Calculated properties

Compound; System; Theory; Remark; Result
α-cristobalite SiO2(101) with 4.9 single silanols per nm²; etch step (*O)SiF3 + HCl(g) → *OH + SiClF3(g) (HCl breaking the last Si-O back bond), 1.63 nm² cell; transition-state theory on rev-vdW-DF2//r2SCAN+rVV10; r2SCAN+rVV10 missed its lab check on barriers; "log10 of the reaction rate per free site in s⁻¹ from the gas phase at 1 Torr and 25 °C -12.2; log10 of the reaction rate per free site in s⁻¹ from the gas phase at 1 Torr and 250 °C -6.2; log10 of the reaction rate per free site in s⁻¹ from the gas phase at 1 Torr and 600 °C -2.8; log10 of the elementary-step rate constant in s⁻¹ from the adsorbed state at T = 25 °C -8.6; log10 of the elementary-step rate constant in s⁻¹ from the adsorbed state at T = 250 °C 0.1; log10 of the elementary-step rate constant in s⁻¹ from the adsorbed state at T = 600 °C 4.7"
Si(001)-(2×1):H surface, apart from the reacting sites; reaction SiH2Cl2(g) → SiHCl2* + H* (dissociative adsorption) at the two atoms of one dimer (bare Si and bare Si), 2.36 nm² cell; transition-state theory on HSE06-D3(BJ)//r2SCAN+rVV10; r2SCAN+rVV10 missed its lab check on barriers; "log10 of the reaction rate per free site in s⁻¹ from the gas at 1 Torr and 400 °C 3.7; log10 of the reaction rate per free site in s⁻¹ from the gas at 1 Torr and 600 °C 3.2; log10 of the reaction rate per free site in s⁻¹ from the gas at 1 Torr and 800 °C 2.9; log10 of the reaction rate per free site in s⁻¹ from the gas at 1 Torr and 1000 °C 2.8; log10 k_ads→TS (k in s⁻¹) at 400 °C 11.4; log10 k_ads→TS (k in s⁻¹) at 600 °C 11.6"
Si₀.₅Ge₀.₅(100)-(2×1), with one Cl on each dimer atom; "etch step Cl2(g) → 2 Cl (together on the site's own Si), with the surface's Ge-Si (the named bond) and Si-Cl parted (the first reaction of Cl2 near the Si-Ge back bond of (*Ge)(*Si)SiCl2; once the site has reacted with 1 Cl2), 1.22 nm² cell"; transition-state theory on HSE06-D3(BJ)//r2SCAN+rVV10 with a ωB97M-V cluster correction; "r2SCAN+rVV10 missed its lab check on barriers; a higher saddle may lie on the way; another bond may react more easily; includes the strain of a crowded layer; one random arrangement of the alloy"; "log10 of the reaction rate per free site (s⁻¹) from the gas at 1 Torr and 25 °C -14.7; log10 of the reaction rate per free site (s⁻¹) from the gas at 1 Torr and 250 °C -7.3; log10 of the reaction rate per free site (s⁻¹) from the gas at 1 Torr and 600 °C -3.3; log10 k_ads→TS (s⁻¹) at 25 °C, adsorbed state as reactant -8.2; log10 k_ads→TS (s⁻¹) at 250 °C, adsorbed state as reactant 0.3"
H-covered Si(001)-2×1, with one C atom just under the site; "reaction Si2H6(g) + H* → SiH3* + SiH4(g) (exchange with a surface group; the molecule's Si atom gives one of its own H atoms to the leaving group, and takes the surface's) at a surface Si atom, 2.36 nm² cell"; transition-state theory on ωB97M-V//r2SCAN+rVV10 with a CCSD(T) cluster correction; not checked against measurements; "log10 of the reaction rate per free site in s⁻¹ from the gas at 1 Torr and 400 °C -10.4; log10 of the reaction rate per free site in s⁻¹ from the gas at 1 Torr and 600 °C -7.4; log10 of the reaction rate per free site in s⁻¹ from the gas at 1 Torr and 800 °C -5.4; log10 of the reaction rate per free site in s⁻¹ from the gas at 1 Torr and 1000 °C -4.1; log10 k_ads→TS (k in s⁻¹) at 400 °C -3.0; log10 k_ads→TS (k in s⁻¹) at 600 °C 0.6"